We ran the study of a defect (r²SCAN+rVV10, against HSE06's band edges) on the H_{i} defect in trigonal As2Bi4S3 in No. 164 and found that its defect's formation energy in mid-gap, under the growth that favours it is 0.67 eV.
When the N_{S} defect in rocksalt magnesium monosulfide is calculated with the study of a defect (r²SCAN, against HSE06's band edges), the defect's formation energy in mid-gap, under the growth that favours it is 1.08 eV.